A Ga atom (with a share of the trapped electrons; neighbours O at 1.88, 1.90 and 1.91 Å; nearest metal Zn at 2.68 Å; 1.43 Å from the defect) at an O vacancy (charge 0; the missing O was bonded to 1 Ga and 3 Zn; nearest metals Ga at 1.4 Å, Zn at 1.7 Å, Zn at 2.0 Å, Zn at 2.2 Å and In at 2.9 Å) in amorphous phase of In-Ga-Zn-O with 1:1:2 cation stoichiometry was studied in HSE06 ΔSCF on r2SCAN geometries (remark: not checked against measurements; a learned potential made the glass), where its core-level Ga 2p binding-energy shift (relative to its element's mean in the defect-free film) equals -0.55 eV.
Si-Si bond cleavage in SiH2(OH)-Si(OH)3 (a cluster model of silicon) by OH⁻ in aqueous solution (3 extra explicit H2O, [etchant] = 1 M, associative pathway) was studied in ωB97M-V/C-PCM//B3LYP-D4 (remark: this method missed its lab check), where its Gibbs energy of the reactant complex relative to the separated reactants (25 °C) equals -22.9 kJ/mol, its Gibbs energy of the first transition state relative to the separated reactants (Si-O forms and 2 H transfers, 25 °C) equals 9.4 kJ/mol, its Gibbs energy of the first intermediate relative to the separated reactants (adduct, 25 °C) equals -5.8 kJ/mol, its Gibbs energy of the second transition state relative to the separated reactants (Si-Si breaks, 25 °C) equals 23.4 kJ/mol, its Gibbs energy of the second intermediate relative to the separated reactants (with the bond broken and a new group on the center, 25 °C) equals -8.3 kJ/mol and its Gibbs energy of the third transition state relative to the separated reactants (H transfer, 25 °C) equals -5.0 kJ/mol.
rutile TiO2 with 1 Mg for Ti and 1 O vacancy in 8 formula units (lowest arrangement found, stress-free, space group Cm, the ideal rutile cell's axes a ≤ b) was studied in r2SCAN+rVV10 (remark: not checked against measurements), where its lattice constant a equals 4.599 Å, its lattice constant b equals 4.599 Å, its lattice constant c equals 2.982 Å, its volume per formula unit equals 31.53 Å³ and its largest deviation of a cell angle from 90° equals 1.5 degrees.
Within r2SCAN+rVV10, tetragonal (P42/nmc) Hf0.5Zr0.5O2 co-doped with Gd on 3.12% and Ga on 3.12% of the cation sites, with compensating vacancies on 1.56% of the O sites (fully relaxed, single Hf15Zr15GdGaO63 SQS) is found to have a mean Bader charge of Gd of 2.22 e, a mean Bader charge of Hf of 2.73 e, a mean Bader charge of Zr of 2.69 e, a mean Bader charge of Ga of 2.00 e and a mean Bader charge of O of -1.36 e.
The H_i–C_Si pair in β-silicon nitride (charge +1, C1 symmetry, local vibrational mode: the 5th highest of 5, mostly of atoms other than the defect's H and C, in a phonon gap) was studied in r²SCAN (remark: its lab check passed, but had no case like this), where its isotope shift of the harmonic wavenumber (D in place of the defect's H) equals -14.3 cm-1 and its harmonic H/D wavenumber ratio (D in place of the defect's H) equals 1.019.
Within r2SCAN+rVV10, polar orthorhombic (Pca21) HfO2 with Dy on 12.5% of the cation sites and compensating vacancies on 3.12% of the O sites (stress-free, one quasi-random Hf28Dy4O62 cell, uniform polarization reversal through the tetragonal structure) (remark: not checked against measurements) is found to have a switching barrier of 41.3 meV per formula unit, an energy of the reversed state relative to the start, with the dopants left in place of 37.2 meV per formula unit and a spontaneous polarization (half the charge switched along c) of 37.5 μC/cm².
Within DLPNO-CCSD(T)/CBS//B3LYP-D4 plus ωB97M-V/SMD solvation, the reaction H2O + Ge(OH)3(OGeH3) → GeH3(OH) + Ge(OH)4 in aqueous solution (1 mol dm⁻³ in pure water, undissociated forms, no explicit solvent) (remark: checked against only a few measurements) is found to have a Gibbs energy of reaction at 25 °C of 0.4 kJ/mol.
Within r2SCAN on r2SCAN+rVV10 geometries, an O atom (bonded to N, and to Si of the surface) of intact adsorbed NO on CoSi2(111) without adsorbates, its outer trilayer consisting of one Co plane between two Si planes (at a coverage of 0.91/nm²) is found to have a Bader charge of O (ground state) of -0.92 e, a Bader charge of O (with the core hole, counting its charge) of -0.59 e and an adsorbate's gain of Bader electrons with the core hole (which overstates the charge transfer) of 0.60.